At the RPBE level, ordered YGa2Sc0.5Al0.5N4 in #156 (remark: doubtful: it includes the strain energy of another functional's geometry) shows an YGa2AlN4–YGa2ScN4 mixing energy (P3m1 endmembers as reference) of 5.141 meV/atom.